First-principles data

The band of the antisymmetric deformation of SiH3 bonded to Ge (mixed with the antisymmetric deformation of SiH3 bonded to Si; 2 modes per cell) at the reacting site after the step Si2H6(g) → SiH3* + SiH3* (at the two atoms of one dimer (bare Si and bare Ge)) on otherwise H-covered Si(001)-2×1 (2.4 nm² cell) was studied in GGA-PBEsol (remark: not checked against measurements; the product may have lower forms), where its infrared band strength per cell for out-of-plane polarisation equals 6.1 km/mol.
Within r2SCAN+rVV10, the band of the antisymmetric Si-O stretch of O bonded to two Si (the higher in wavenumber of 2 such; one mode per cell) on α-cristobalite SiO2(101) surface with 2.4 trimethylsiloxy and 2.4 OH groups per nm² (cell covering 1.6 square nanometres) (remark: not checked against measurements; one of several forms of this termination) is found to have an infrared band strength per cell for out-of-plane polarisation of 580 km/mol.